Simulation summary

1. CH3 adsorbed on Rh(111) precovered with 1.9 (MeCp) per nm², 1.57 nm² cell: optB88-vdW//rev-vdW-DF2 (remark: the same calculation in rev-vdW-DF2 missed its lab check on clean surfaces; the clean surface's cell may differ in width) change in adsorption energy from the clean surface (positive if weaker) -0.02 eV
2. NH2NH adsorbed on Ir(111) precovered with 1.9 hfac per nm², 1.61 nm² cell, hfac: hexafluoroacetylacetonate: r2SCAN+rVV10//rev-vdW-DF2 (remark: the same calculation in rev-vdW-DF2 missed its lab check on clean surfaces; the clean surface's cell may differ in width) change in adsorption energy from the clean surface (positive if weaker) -0.27 eV
3. CH2 adsorbed on Ru(0001) precovered with 3.1 Me-amd per nm², 1.59 nm² cell, Me-amd: N,N'-dimethylacetamidinate: rev-vdW-DF2 (remark: this method missed its lab check on clean surfaces; the clean surface's cell may differ in width) change in adsorption energy from the clean surface (positive if weaker) 0.23 eV
4. N2 adsorbed on Mo(110) precovered with 1.1 PhMe per nm², cell cross-section 1.75 nm^2: RPBE//rev-vdW-DF2 (remark: the same calculation in rev-vdW-DF2 missed its lab check on clean surfaces; the clean surface's cell may differ in width) change in adsorption energy from the clean surface (positive if weaker) -0.07 eV